Computed values

We ran r²SCAN on CuZr2C (Cmcm) and found that its shear modulus is 39.8 GPa, its Young's modulus is 110 GPa, its Poisson ratio is 0.38, its density is 6.88 g/cm³, its hydrostatic bulk modulus is 152 GPa and its universal anisotropy index is 18.
When the 119Sn Mössbauer spectrum of ZrSnPo (P4/nmm) is calculated with r²SCAN+rVV10, the isomer shift against CaSnO3 or SnO2 (Sn) is 1.86 mm/s, the quadrupole splitting (Sn) is 1.64 mm/s, the field gradient Vzz (Sn) is -19.8 ×10²¹ V/m² and the field gradient's asymmetry (Sn) is 0.00.
We ran r²SCAN on Al5Zn12Sr2 (R-3m) and found that its states at the Fermi level per eV per atom of its element (Sr 4d) is 0.31, its states at the Fermi level per eV per atom of its element (Zn 3d) is 0.008 and its states at the Fermi level per eV per atom of its element (Al 3p) is 0.19.
When RhPtCu3 (C2/m) is calculated with r²SCAN, the sizes of spin moments (with spin-orbit coupling, Rh) is 0.16 μB and the net spin moment (with spin-orbit coupling) is 0.19 μB per formula unit.
We ran r²SCAN on ZnPtMg (Imma) and found that its mean Bader charge (Mg) is 1.60 e, its mean Bader charge (Pt) is -1.69 e and its mean Bader charge (Zn) is 0.09 e.
We ran r²SCAN on YTb2K3O6 (C2/m) and found that its formation energy is -3.01 eV/atom.
When Mn3Na2Br8 (R-3m) is calculated with r²SCAN+U+rVV10 shifted to the HSE06 gap, the refractive index at long wavelengths is 1.84, the electronic permittivity is 3.38, the refractive index at 589 nm is 1.88, the birefringence at long wavelengths is 0.013, the birefringence at 589 nm is 0.014 and the Abbe number is 31.
When cubic antiperovskite K3OI is calculated with r²SCAN+rVV10 shifted to the HSE06 gap, the refractive index at long wavelengths is 1.73, the electronic permittivity is 2.99, the refractive index at 589 nm is 1.80, the onset of direct absorption at 1 per μm is 2.42 eV, the calculated onset above band gap is 0.04 eV and the onset of direct absorption at 10 per μm is 4.78 eV.
When CdPdCa (Pnma) is calculated with r²SCAN, the electrons per atom (filled shells, Pd 4d) is 9.7, the band centre from the Fermi level (filled shells, Pd 4d) is -2.86 eV, the electrons per atom (filled shells, Cd 4d) is 10 and the band centre from the Fermi level (filled shells, Cd 4d) is -9.03 eV.
When Cu2Sr3P4 (C2/m) is calculated with r²SCAN, the calculated band gap is 0.00 eV.
When Al2Ni8Si (C2/m) is calculated with r²SCAN, the colour CIELAB (L*) is 81, the colour CIELAB (a*) is 0.00, the colour CIELAB (b*) is 6 and the colour CIELAB (C*) is 6.
We ran HSE on InCaCsO3 (Cmcm) and found that its calculated band gap is 3.67 eV.